Relaxed structures from a DFT study of interstitial Al at the C core of the basal 30° Shockley partial in SiC (P63mc)

They can include metastable forms and reference structures, such as a clean host or a free molecule. Learned potentials proposed many of the starting structures, and made any amorphous part.

The defect in the dipole's cell (AlC448Si448, charge -1), relaxed in r2SCAN:
897
Lattice="19.1785 -20.1684 -0.681 18.2296 20.1684 0.7312 0 0 12.3107" pbc="T T T"
Si 20.828 -2.201 0.14
C 15.447 -0.353 0.081
C 17.261 -17.959 0.191
Si 20.824 -17.332 0.191
C 20.875 -15.441 0.245
C 20.907 -5.355 0.249
Si 19.115 -4.733 0.241
C 19.069 -2.839 0.173
C 24.439 -2.799 0.187
Si 15.513 -2.241 0.214
Si 26.213 -2.136 0.196
C 15.544 -15.436 0.287
Si 19.103 -14.81 0.259
C 19.134 -12.915 0.293
C 24.491 -12.92 0.306
Si 15.58 -12.289 0.331
Si 20.918 -12.289 0.29
Si 26.28 -12.303 0.345
C 15.592 -10.408 0.334
C 20.93 -10.398 0.303
Si 17.369 -9.776 0.309
Si 22.711 -9.76 0.319
C 17.369 -7.888 0.294
C 22.71 -7.86 0.316
Si 15.589 -7.27 0.315
Si 20.922 -7.244 0.287
C 15.581 -5.394 0.293
Si 13.8 -4.781 0.346
Si 24.478 -4.695 0.278
C 13.775 -2.913 0.328
C 13.801 -12.905 0.372
C 10.255 -10.387 0.442
C 26.283 -10.399 0.372
Si 12.035 -9.771 0.39
Si 28.068 -9.768 0.434
C 12.035 -7.894 0.38
Si 10.26 -7.269 0.441
Si 26.286 -7.21 0.385
C 26.285 -5.298 0.355
C 10.331 -0.414 0.364
Si 12.035 0.101 0.434
C 28.067 -7.856 0.466
C 10.262 -5.398 0.46
Si 8.498 -4.757 0.53
Si 29.897 -4.701 0.538
Si 10.277 -2.256 0.46
C 31.674 -5.355 0.59
C 8.508 -2.878 0.587
C 29.941 -2.803 0.601
C 3.225 -2.84 0.673
Si 5.01 -2.213 0.664
Si 31.754 -2.194 0.687
C 5.076 -0.319 0.749
Si 8.693 0.263 0.717
C 31.877 -0.299 0.836
Si 3.325 0.314 0.774
Si 35.415 0.319 0.839
Si 30.141 0.344 0.91
C 3.411 2.206 0.866
Si 7.026 2.802 0.927
C 8.813 2.151 0.978
C 30.198 2.242 1.026
Si 33.732 2.844 0.962
C 7.07 4.699 0.979
Si 5.287 5.346 0.955
Si 28.477 2.974 1.142
Si 10.685 5.294 1.082
Si 32.011 5.375 1.073
C 10.682 7.209 1.096
Si 12.534 2.767 1.244
C 12.486 4.662 1.178
C 28.486 4.83 1.165
Si 26.706 5.425 1.241
C 26.705 7.302 1.236
Si 12.467 7.84 1.166
Si 28.484 7.91 1.18
C 12.462 9.743 1.191
Si 14.246 10.38 1.243
Si 24.928 10.411 1.238
C 24.934 12.293 1.242
Si 12.473 12.917 1.236
C 24.999 2.255 1.314
C 17.859 4.718 1.336
C 23.18 4.756 1.318
Si 16.067 5.333 1.29
Si 21.4 5.373 1.333
C 16.045 7.233 1.253
C 21.382 7.266 1.301
Si 17.822 7.868 1.285
Si 23.152 7.902 1.283
C 17.815 9.759 1.281
C 23.15 9.782 1.269
Si 19.595 10.397 1.288
C 14.253 12.283 1.271
C 19.604 12.291 1.301
Si 17.828 12.911 1.305
Si 23.164 12.919 1.281
C 17.854 14.802 1.339
C 23.182 14.801 1.316
Si 16.082 15.434 1.336
Si 21.417 15.436 1.345
Si 25.078 0.355 1.437
C 14.353 2.161 1.376
C 19.707 2.213 1.419
Si 17.913 2.827 1.408
Si 23.223 2.867 1.368
C 16.131 17.33 1.399
Si 17.922 17.962 1.419
C 23.352 -0.296 1.527
Si 19.819 0.316 1.537
C 17.995 19.858 1.499
C 18.078 -0.326 1.584
Si 14.602 0.27 1.621
C 19.92 -17.96 1.717
Si 18.158 -17.33 1.737
C 21.742 -2.823 1.701
Si 18.165 -2.216 1.701
Si 23.509 -2.18 1.691
C 18.206 -15.441 1.793
Si 16.438 -14.806 1.826
Si 21.778 -14.811 1.793
C 21.809 -12.913 1.826
Si 18.246 -12.291 1.837
Si 23.596 -12.288 1.843
C 18.259 -10.406 1.845
Si 20.037 -9.768 1.84
C 20.036 -7.874 1.828
Si 18.252 -7.257 1.826
C 18.238 -5.371 1.794
C 23.589 -5.333 1.82
Si 16.451 -4.748 1.815
Si 21.789 -4.718 1.78
C 16.414 -2.857 1.761
C 27.211 -2.721 1.815
C 12.935 -0.451 1.836
C 16.465 -12.915 1.86
Si 12.92 -12.273 1.922
C 12.926 -10.398 1.92
C 23.606 -10.392 1.863
Si 14.703 -9.775 1.878
Si 25.39 -9.755 1.903
C 14.702 -7.891 1.864
C 25.389 -7.845 1.913
Si 12.921 -7.272 1.908
Si 23.6 -7.228 1.859
C 12.916 -5.399 1.907
Si 27.195 -4.654 1.9
Si 12.908 -2.321 1.885
Si 9.366 -9.76 1.99
C 9.368 -7.881 1.988
Si 7.598 -7.254 2.043
Si 28.967 -7.226 2.023
C 28.978 -5.32 2.045
Si 11.141 -4.758 1.989
C 11.131 -2.869 2.021
C 7.61 -5.377 2.075
Si 5.848 -4.736 2.124
Si 29.053 -2.16 2.142
Si 32.582 -4.726 2.154
C 5.88 -2.846 2.185
C 32.631 -2.829 2.225
Si 2.354 -2.206 2.223
Si 7.665 -2.222 2.153
C 7.748 -0.333 2.243
Si 34.43 -2.204 2.265
C 2.421 -0.311 2.296
Si 0.665 0.318 2.316
Si 5.996 0.301 2.294
Si 27.637 0.552 2.347
C 34.514 -0.309 2.365
Si 32.758 0.328 2.401
C 6.094 2.194 2.432
Si 4.323 2.829 2.421
C 29.274 -0.294 2.454
C 32.839 2.218 2.496
C 4.375 4.723 2.478
Si 7.987 5.317 2.538
Si 9.773 2.735 2.57
Si 31.087 2.861 2.567
C 9.782 4.656 2.591
C 31.119 4.75 2.617
C 7.999 7.229 2.568
Si 9.785 7.851 2.628
C 27.619 2.371 2.705
Si 13.385 5.317 2.738
Si 29.365 5.421 2.697
C 13.367 7.221 2.718
C 29.372 7.298 2.71
C 9.783 9.756 2.66
Si 11.568 10.386 2.724
C 11.627 2.136 2.755
Si 25.851 2.921 2.824
C 15.181 4.702 2.829
C 25.825 4.794 2.798
Si 24.051 5.401 2.842
C 18.717 7.251 2.833
C 24.041 7.287 2.819
Si 15.148 7.854 2.781
Si 20.49 7.884 2.837
Si 25.816 7.912 2.781
C 15.141 9.75 2.788
C 20.485 9.771 2.826
C 25.816 9.787 2.768
Si 16.923 10.387 2.818
Si 22.262 10.408 2.812
C 11.57 12.295 2.759
C 16.931 12.286 2.837
C 22.27 12.297 2.82
Si 15.153 12.909 2.822
Si 20.498 12.917 2.843
C 22.358 2.231 2.926
Si 15.231 2.809 2.922
Si 20.575 2.846 2.945
C 20.524 4.736 2.883
Si 18.739 5.355 2.871
C 15.178 14.803 2.857
C 20.521 14.804 2.877
Si 18.753 15.435 2.889
C 18.797 17.33 2.948
C 26.059 -0.246 2.99
Si 22.455 0.336 3.046
C 17.039 2.199 2.961
C 20.715 -0.312 3.096
Si 11.882 0.254 3.125
Si 17.187 0.301 3.115
Si 20.827 -2.2 3.22
C 15.462 -0.341 3.188
C 17.261 -17.958 3.267
Si 20.822 -17.331 3.267
C 20.874 -15.44 3.322
Si 19.103 -14.809 3.336
C 20.906 -5.356 3.327
Si 19.115 -4.732 3.32
C 19.069 -2.839 3.252
C 24.456 -2.786 3.264
Si 15.524 -2.235 3.301
Si 26.241 -2.116 3.28
C 15.545 -15.436 3.364
C 13.802 -12.905 3.448
C 19.133 -12.915 3.37
C 24.487 -12.914 3.383
Si 15.58 -12.289 3.408
Si 20.917 -12.288 3.367
Si 26.278 -12.298 3.421
C 15.592 -10.407 3.411
C 20.93 -10.398 3.38
C 26.283 -10.396 3.449
Si 17.369 -9.776 3.386
Si 22.711 -9.76 3.397
C 17.369 -7.887 3.371
C 22.709 -7.861 3.393
Si 15.59 -7.269 3.393
Si 20.922 -7.245 3.365
C 15.581 -5.392 3.372
C 26.287 -5.298 3.431
Si 13.803 -4.777 3.431
Si 24.484 -4.688 3.356
C 13.786 -2.904 3.413
C 10.255 -10.385 3.518
Si 12.035 -9.77 3.467
Si 28.067 -9.767 3.512
C 12.034 -7.892 3.457
C 28.068 -7.855 3.543
Si 10.26 -7.265 3.517
Si 26.287 -7.21 3.462
C 10.264 -5.391 3.538
Si 8.502 -4.746 3.611
Si 29.896 -4.702 3.62
Si 10.287 -2.228 3.622
C 31.673 -5.355 3.668
C 8.516 -2.859 3.673
C 3.225 -2.839 3.748
C 29.937 -2.805 3.691
Si 5.01 -2.21 3.738
Si 31.748 -2.19 3.772
C 10.329 -0.356 3.833
C 5.076 -0.316 3.814
Si 3.323 0.316 3.844
Si 8.633 0.292 3.813
C 31.858 -0.296 3.932
Si 35.417 0.319 3.913
C 3.409 2.207 3.941
Si 30.101 0.352 4.005
C 8.784 2.175 4.039
Si 7.01 2.818 3.996
Si 33.732 2.845 4.038
Si 5.281 5.353 4.03
C 30.201 2.24 4.11
C 7.06 4.712 4.055
Si 32.012 5.375 4.15
Si 28.472 2.93 4.229
C 28.482 4.805 4.247
Si 10.679 5.307 4.158
C 10.68 7.219 4.173
Si 12.466 7.845 4.249
Si 12.507 2.805 4.307
C 12.483 4.694 4.26
Si 26.708 5.42 4.319
C 16.046 7.236 4.333
C 26.706 7.299 4.313
Si 28.484 7.913 4.257
C 12.462 9.747 4.271
C 23.15 9.783 4.346
Si 14.247 10.382 4.322
Si 24.928 10.413 4.314
C 14.253 12.284 4.349
C 24.934 12.296 4.317
Si 12.473 12.918 4.314
C 24.999 2.264 4.388
Si 23.223 2.868 4.443
C 17.859 4.721 4.417
C 23.18 4.757 4.395
Si 16.067 5.336 4.374
Si 21.4 5.374 4.411
C 21.382 7.267 4.379
Si 17.823 7.869 4.364
Si 23.152 7.902 4.359
C 17.816 9.76 4.359
Si 19.595 10.398 4.366
C 19.604 12.292 4.379
Si 17.828 12.912 4.383
Si 23.164 12.92 4.357
C 17.853 14.802 4.417
C 23.182 14.803 4.391
Si 16.082 15.434 4.413
Si 21.417 15.437 4.421
Si 25.117 0.372 4.498
C 14.331 2.189 4.46
C 19.706 2.214 4.499
Si 17.911 2.829 4.493
C 16.131 17.33 4.475
Si 17.921 17.962 4.495
C 23.371 -0.287 4.588
Si 19.816 0.317 4.621
C 17.995 19.858 4.572
C 12.817 -0.373 4.699
C 18.079 -0.326 4.671
Si 14.511 0.29 4.696
C 19.919 -17.959 4.794
Si 18.156 -17.33 4.815
C 16.418 -2.857 4.84
C 21.745 -2.821 4.777
Si 18.166 -2.215 4.782
Si 23.513 -2.173 4.764
C 18.205 -15.44 4.87
Si 16.438 -14.806 4.904
Si 21.775 -14.808 4.87
C 16.465 -12.915 4.937
C 21.807 -12.91 4.904
Si 18.245 -12.291 4.915
Si 23.594 -12.286 4.921
C 18.259 -10.405 4.922
C 23.605 -10.39 4.941
Si 20.037 -9.768 4.917
C 14.704 -7.894 4.941
C 20.036 -7.874 4.906
Si 18.252 -7.257 4.904
Si 23.6 -7.228 4.935
C 18.238 -5.372 4.872
C 23.59 -5.334 4.895
Si 16.453 -4.747 4.895
Si 21.791 -4.716 4.857
C 27.202 -2.731 4.896
Si 12.886 -2.244 4.943
Si 12.92 -12.273 4.998
C 12.927 -10.398 4.997
Si 14.704 -9.776 4.956
Si 25.39 -9.754 4.981
C 25.39 -7.843 4.99
Si 12.924 -7.277 4.986
C 12.92 -5.409 4.981
Si 27.192 -4.658 4.979
Si 9.365 -9.762 5.066
C 9.367 -7.884 5.061
Si 7.597 -7.255 5.118
Si 28.966 -7.227 5.102
C 7.607 -5.377 5.149
C 28.976 -5.323 5.124
Si 11.151 -4.774 5.071
C 11.145 -2.903 5.115
Si 5.844 -4.736 5.2
Si 32.584 -4.728 5.231
Si 7.648 -2.22 5.234
Si 29.024 -2.149 5.221
C 5.87 -2.847 5.262
C 32.637 -2.831 5.3
Si 2.351 -2.206 5.298
Si 34.433 -2.204 5.341
C 7.696 -0.328 5.322
C 2.415 -0.31 5.368
C 34.524 -0.309 5.44
Si 0.661 0.318 5.391
Si 5.962 0.308 5.371
C 29.162 -0.263 5.515
Si 11.292 0.26 5.48
Si 32.771 0.329 5.47
C 6.081 2.2 5.506
Si 4.315 2.835 5.498
C 32.843 2.219 5.573
Si 9.71 2.789 5.624
Si 31.092 2.864 5.641
C 4.371 4.727 5.555
Si 7.969 5.335 5.615
C 7.99 7.241 5.646
C 11.503 2.148 5.74
C 9.753 4.688 5.665
C 31.121 4.751 5.694
Si 9.782 7.853 5.707
C 9.782 9.758 5.74
C 27.59 2.375 5.778
Si 13.377 5.31 5.82
Si 29.367 5.424 5.766
C 13.365 7.219 5.801
C 29.373 7.299 5.784
C 25.815 9.786 5.844
Si 11.567 10.387 5.803
C 11.57 12.296 5.837
Si 25.836 2.932 5.899
C 15.177 4.702 5.911
C 25.819 4.801 5.877
Si 18.74 5.355 5.95
Si 24.048 5.404 5.919
C 18.718 7.251 5.911
C 24.04 7.289 5.897
Si 15.147 7.854 5.861
Si 20.491 7.884 5.915
Si 25.815 7.912 5.857
C 15.14 9.75 5.867
C 20.485 9.771 5.904
Si 16.923 10.387 5.896
Si 22.262 10.408 5.89
C 16.931 12.286 5.915
C 22.27 12.297 5.897
Si 15.153 12.909 5.9
Si 20.497 12.917 5.919
C 15.18 14.802 5.935
C 25.953 -0.284 6.047
C 17.027 2.198 6.039
C 22.362 2.231 6.004
Si 15.215 2.805 6.001
Si 20.577 2.845 6.023
C 20.526 4.736 5.961
C 20.519 14.804 5.953
Si 18.752 15.435 5.966
C 18.795 17.33 6.024
Si 22.465 0.336 6.117
Si 27.592 0.556 6.142
C 15.418 -0.344 6.245
C 20.722 -0.313 6.173
Si 17.15 0.298 6.186
C 17.261 -17.958 6.346
Si 20.819 -17.329 6.346
C 19.07 -2.839 6.331
C 24.44 -2.799 6.342
Si 20.828 -2.201 6.298
C 15.544 -15.436 6.443
C 20.873 -15.438 6.4
Si 19.102 -14.808 6.414
C 19.133 -12.914 6.448
Si 20.916 -12.287 6.445
C 17.369 -7.887 6.449
Si 20.922 -7.244 6.443
C 15.58 -5.392 6.448
C 20.907 -5.355 6.404
Si 19.115 -4.732 6.398
Si 24.478 -4.695 6.434
Si 15.506 -2.23 6.371
Si 26.213 -2.136 6.352
C 13.801 -12.905 6.526
C 24.485 -12.913 6.461
Si 15.58 -12.29 6.485
Si 26.275 -12.296 6.5
C 15.592 -10.408 6.488
C 20.93 -10.397 6.458
C 26.281 -10.395 6.528
Si 12.036 -9.772 6.545
Si 17.369 -9.776 6.464
Si 22.711 -9.759 6.475
C 12.035 -7.895 6.534
C 22.71 -7.859 6.471
Si 15.589 -7.268 6.47
Si 26.286 -7.21 6.541
C 26.285 -5.298 6.511
Si 13.801 -4.766 6.496
C 13.777 -2.895 6.465
C 10.255 -10.387 6.595
Si 28.067 -9.767 6.591
C 28.067 -7.855 6.622
Si 10.258 -7.275 6.592
C 10.258 -5.409 6.61
C 31.674 -5.355 6.746
Si 8.496 -4.758 6.687
Si 29.897 -4.701 6.693
C 8.503 -2.874 6.746
Si 10.28 -2.268 6.688
C 3.217 -2.841 6.824
C 29.941 -2.803 6.756
Si 4.997 -2.211 6.814
Si 31.754 -2.194 6.843
C 10.268 -0.387 6.8
C 5.044 -0.315 6.886
Si 3.305 0.318 6.92
Si 8.573 0.28 6.888
C 31.878 -0.299 6.991
Si 35.416 0.319 6.993
C 3.405 2.21 7.02
Si 30.141 0.344 7.065
C 8.763 2.17 7.111
Si 6.995 2.819 7.075
Si 33.732 2.844 7.117
C 7.053 4.713 7.132
Si 5.276 5.355 7.109
C 30.199 2.242 7.181
Si 10.674 5.296 7.231
Si 32.011 5.375 7.228
Si 12.466 2.704 7.344
Si 28.477 2.974 7.298
C 12.463 4.638 7.32
C 28.486 4.829 7.32
C 10.679 7.213 7.251
Si 12.464 7.842 7.326
Si 28.484 7.91 7.335
C 12.461 9.746 7.349
Si 16.066 5.334 7.449
Si 26.706 5.425 7.396
C 16.047 7.234 7.411
C 26.705 7.302 7.39
Si 17.823 7.869 7.442
Si 23.152 7.902 7.438
C 17.815 9.76 7.437
C 23.15 9.782 7.424
Si 14.246 10.381 7.4
Si 19.595 10.398 7.444
Si 24.928 10.41 7.391
C 14.253 12.284 7.427
C 24.933 12.293 7.392
Si 12.473 12.918 7.392
Si 23.163 12.918 7.433
C 14.304 2.16 7.527
C 24.999 2.255 7.469
Si 23.223 2.867 7.524
C 17.859 4.719 7.493
C 23.181 4.756 7.473
Si 21.401 5.373 7.489
C 21.382 7.266 7.457
C 19.604 12.292 7.456
Si 17.828 12.911 7.461
C 17.853 14.802 7.495
C 23.178 14.8 7.466
Si 16.082 15.434 7.491
Si 21.414 15.436 7.498
Si 25.078 0.354 7.592
C 19.704 2.212 7.575
Si 17.909 2.825 7.566
C 16.131 17.331 7.554
Si 17.921 17.962 7.574
C 18.063 -0.328 7.74
C 23.352 -0.297 7.683
Si 19.807 0.315 7.693
C 17.995 19.858 7.652
Si 23.509 -2.181 7.847
Si 14.443 0.25 7.761
C 19.919 -17.958 7.873
Si 18.157 -17.33 7.893
C 18.205 -15.44 7.949
Si 21.774 -14.808 7.949
C 18.236 -5.372 7.949
Si 21.789 -4.718 7.936
C 16.407 -2.857 7.915
C 21.743 -2.824 7.857
Si 18.156 -2.216 7.857
C 12.856 -0.488 7.926
Si 16.438 -14.806 7.981
C 16.465 -12.915 8.015
C 21.807 -12.911 7.982
Si 18.245 -12.291 7.993
Si 23.594 -12.288 8
C 18.259 -10.405 8
C 23.605 -10.391 8.02
Si 14.705 -9.777 8.033
Si 20.037 -9.768 7.995
C 14.706 -7.896 8.018
C 20.035 -7.874 7.984
Si 18.252 -7.257 7.981
Si 23.6 -7.228 8.015
C 23.589 -5.334 7.976
Si 16.449 -4.746 7.97
C 27.211 -2.721 7.971
Si 12.89 -2.266 8.03
Si 12.92 -12.274 8.077
C 12.927 -10.4 8.074
Si 9.365 -9.764 8.144
Si 25.389 -9.755 8.06
C 9.366 -7.889 8.139
C 25.389 -7.845 8.069
Si 12.928 -7.277 8.062
C 12.927 -5.41 8.057
Si 11.151 -4.797 8.138
Si 27.195 -4.654 8.056
Si 7.595 -7.262 8.194
Si 28.967 -7.226 8.179
C 7.601 -5.388 8.223
C 28.978 -5.32 8.201
C 11.144 -2.948 8.169
Si 5.839 -4.742 8.276
Si 32.583 -4.727 8.31
C 5.856 -2.855 8.335
Si 7.63 -2.238 8.307
Si 29.054 -2.16 8.297
Si 11.268 0.16 8.27
C 32.632 -2.829 8.38
Si 2.35 -2.206 8.377
Si 34.431 -2.204 8.42
C 7.626 -0.343 8.376
Si 5.923 0.307 8.442
C 2.417 -0.31 8.452
C 34.516 -0.308 8.521
Si 0.662 0.318 8.472
Si 27.638 0.552 8.503
C 29.275 -0.294 8.61
Si 32.759 0.328 8.557
C 6.079 2.198 8.589
Si 4.313 2.836 8.58
C 4.37 4.727 8.634
C 32.839 2.218 8.651
Si 9.71 2.766 8.694
Si 31.088 2.861 8.722
C 9.754 4.67 8.741
Si 7.971 5.327 8.691
C 7.991 7.235 8.723
C 11.485 2.066 8.823
C 31.119 4.75 8.773
Si 9.782 7.848 8.783
C 9.782 9.754 8.817
C 27.619 2.371 8.861
Si 13.372 5.284 8.876
Si 29.365 5.421 8.852
C 13.362 7.202 8.872
C 29.372 7.297 8.865
Si 15.144 7.846 8.936
Si 25.815 7.911 8.936
C 15.138 9.745 8.944
C 25.814 9.785 8.922
Si 11.566 10.386 8.881
C 11.569 12.295 8.915
Si 25.851 2.921 8.979
C 15.175 4.689 8.981
C 20.525 4.735 9.037
C 25.825 4.794 8.953
Si 18.74 5.354 9.025
Si 24.051 5.401 8.997
C 18.718 7.25 8.988
C 24.041 7.286 8.975
Si 20.491 7.884 8.992
C 20.485 9.771 8.981
Si 16.921 10.385 8.973
Si 22.262 10.408 8.967
C 16.931 12.284 8.993
C 22.271 12.296 8.975
Si 15.152 12.909 8.978
Si 20.498 12.917 8.998
C 15.179 14.802 9.013
C 20.52 14.803 9.031
Si 18.752 15.435 9.044
C 26.06 -0.246 9.146
C 17.028 2.193 9.111
C 22.358 2.231 9.081
Si 15.214 2.788 9.054
Si 20.575 2.845 9.098
C 18.795 17.329 9.103
C 20.712 -0.314 9.248
Si 22.452 0.335 9.2
C 15.419 -0.351 9.324
Si 17.147 0.294 9.262
C 17.261 -17.958 9.423
Si 20.821 -17.331 9.425
C 19.066 -2.841 9.406
C 24.456 -2.787 9.419
Si 20.824 -2.201 9.374
Si 26.241 -2.117 9.435
C 15.545 -15.436 9.52
C 20.873 -15.44 9.479
Si 19.102 -14.809 9.493
C 19.133 -12.915 9.526
C 24.489 -12.919 9.539
Si 20.917 -12.288 9.524
C 20.929 -10.398 9.536
Si 17.369 -9.776 9.542
C 17.369 -7.888 9.527
C 22.709 -7.861 9.549
Si 15.589 -7.269 9.547
Si 20.921 -7.245 9.521
C 15.579 -5.394 9.526
C 20.906 -5.356 9.482
Si 19.113 -4.733 9.475
Si 24.484 -4.689 9.511
Si 15.502 -2.233 9.45
C 13.801 -12.905 9.604
Si 15.58 -12.29 9.563
Si 26.278 -12.301 9.578
C 15.592 -10.409 9.566
C 26.282 -10.398 9.606
Si 12.036 -9.773 9.622
Si 22.711 -9.76 9.553
C 12.036 -7.897 9.611
Si 26.287 -7.21 9.617
C 26.288 -5.299 9.587
Si 13.798 -4.771 9.585
C 13.772 -2.904 9.57
C 10.151 -0.516 9.556
C 10.254 -10.386 9.674
Si 28.067 -9.769 9.668
C 28.067 -7.856 9.699
Si 10.257 -7.279 9.671
C 10.255 -5.416 9.687
Si 10.254 -2.318 9.707
C 31.674 -5.355 9.824
Si 8.486 -4.774 9.762
Si 29.896 -4.702 9.776
C 8.48 -2.906 9.819
C 29.938 -2.805 9.846
C 3.219 -2.841 9.904
Si 5 -2.214 9.896
Si 31.749 -2.19 9.927
Si 8.547 0.225 9.911
C 5.056 -0.319 9.981
Si 3.312 0.315 10.008
C 31.858 -0.296 10.088
Si 35.418 0.319 10.07
C 3.408 2.208 10.101
Si 30.101 0.352 10.161
C 8.804 2.129 10.2
Si 7.014 2.8 10.161
Si 33.733 2.845 10.194
C 7.065 4.698 10.211
Si 5.283 5.346 10.188
C 30.201 2.24 10.265
Si 10.676 5.287 10.303
Si 32.012 5.375 10.305
C 10.68 7.204 10.327
Si 12.522 2.716 10.426
Si 28.472 2.93 10.385
C 12.469 4.63 10.393
C 28.482 4.805 10.402
Si 12.465 7.835 10.399
Si 28.483 7.912 10.413
C 12.461 9.741 10.425
C 24.999 2.264 10.543
Si 16.065 5.328 10.52
Si 26.708 5.42 10.475
C 16.045 7.23 10.486
C 21.382 7.266 10.534
C 26.706 7.299 10.468
Si 17.822 7.867 10.519
Si 23.152 7.902 10.515
C 17.815 9.758 10.514
C 23.15 9.782 10.501
Si 14.245 10.378 10.476
Si 19.595 10.397 10.521
Si 24.928 10.41 10.469
C 14.252 12.282 10.505
C 19.604 12.291 10.534
C 24.934 12.292 10.472
Si 12.473 12.917 10.47
Si 17.828 12.91 10.538
Si 23.163 12.917 10.513
C 23.179 14.799 10.546
C 14.332 2.156 10.599
Si 17.91 2.824 10.638
Si 23.223 2.867 10.598
C 17.859 4.717 10.568
C 23.18 4.756 10.55
Si 21.401 5.373 10.565
C 17.854 14.801 10.573
Si 16.083 15.434 10.569
Si 21.415 15.435 10.577
C 16.132 17.33 10.631
C 23.371 -0.288 10.742
Si 25.117 0.371 10.652
C 19.706 2.212 10.651
Si 17.922 17.962 10.652
C 17.997 19.858 10.73
C 18.075 -0.33 10.814
Si 14.466 0.254 10.828
Si 19.813 0.315 10.769
Al 11.08 0.418 10.807
C 21.745 -2.821 10.931
Si 18.16 -2.217 10.933
Si 23.512 -2.173 10.919
C 19.92 -17.96 10.951
Si 18.157 -17.33 10.971
C 18.205 -15.441 11.027
Si 21.778 -14.811 11.027
C 18.237 -5.373 11.027
C 23.59 -5.334 11.05
Si 16.451 -4.749 11.046
Si 21.791 -4.717 11.012
C 16.412 -2.861 10.992
Si 16.438 -14.807 11.06
C 16.465 -12.915 11.093
C 21.809 -12.913 11.059
Si 18.245 -12.291 11.071
Si 23.597 -12.29 11.078
C 18.259 -10.406 11.078
C 23.606 -10.393 11.097
Si 14.705 -9.777 11.111
Si 20.037 -9.769 11.073
Si 25.39 -9.756 11.137
C 14.705 -7.896 11.096
C 20.035 -7.875 11.062
C 25.39 -7.845 11.146
Si 12.925 -7.281 11.14
Si 18.252 -7.257 11.059
Si 23.6 -7.228 11.09
C 12.92 -5.417 11.137
Si 27.192 -4.658 11.134
C 27.202 -2.731 11.052
Si 12.875 -2.268 11.113
Si 12.92 -12.273 11.154
C 12.927 -10.399 11.153
Si 9.366 -9.763 11.224
C 9.368 -7.887 11.222
Si 11.148 -4.79 11.212
C 11.134 -2.934 11.23
C 12.817 -0.422 11.171
Si 7.596 -7.262 11.277
Si 28.966 -7.228 11.257
C 7.603 -5.39 11.31
C 28.976 -5.324 11.279
Si 5.843 -4.742 11.356
Si 32.585 -4.728 11.386
C 5.865 -2.854 11.417
Si 7.645 -2.237 11.386
Si 29.024 -2.149 11.376
C 32.637 -2.832 11.456
Si 2.353 -2.207 11.457
Si 34.434 -2.204 11.497
C 2.419 -0.311 11.535
C 7.701 -0.348 11.484
Si 5.973 0.296 11.534
C 34.524 -0.309 11.596
Si 0.664 0.318 11.552
Si 32.771 0.329 11.626
C 29.162 -0.263 11.67
C 6.094 2.189 11.671
C 32.843 2.219 11.729
Si 4.323 2.829 11.658
C 4.376 4.722 11.712
Si 9.742 2.761 11.819
Si 31.092 2.864 11.797
C 9.775 4.661 11.821
C 31.121 4.751 11.849
Si 7.98 5.319 11.77
C 7.997 7.228 11.8
C 27.59 2.375 11.933
Si 29.367 5.424 11.922
C 13.363 7.203 11.947
C 29.373 7.299 11.94
Si 9.785 7.846 11.86
C 9.783 9.752 11.894
C 11.598 2.102 11.976
C 25.819 4.801 12.033
Si 13.379 5.29 11.957
Si 15.145 7.847 12.012
Si 25.815 7.911 12.013
C 15.139 9.745 12.021
C 25.815 9.786 12.001
Si 11.567 10.384 11.957
Si 22.263 10.407 12.046
C 11.57 12.294 11.992
Si 15.23 2.793 12.135
Si 25.836 2.932 12.054
C 15.179 4.689 12.058
C 20.525 4.735 12.115
Si 18.739 5.353 12.102
Si 24.048 5.404 12.074
C 18.718 7.25 12.065
C 24.039 7.288 12.052
Si 20.49 7.883 12.07
C 20.485 9.77 12.059
Si 16.922 10.385 12.05
C 16.931 12.284 12.07
C 22.271 12.296 12.054
Si 15.153 12.908 12.055
Si 20.498 12.917 12.076
C 15.18 14.801 12.09
C 20.521 14.804 12.11
Si 18.752 15.435 12.123
C 25.952 -0.284 12.201
C 17.037 2.193 12.188
C 22.362 2.231 12.158
Si 20.577 2.845 12.176
C 18.796 17.33 12.182
C 20.722 -0.313 12.324
Si 17.173 0.294 12.331
Si 22.465 0.336 12.27
Si 27.592 0.556 12.297
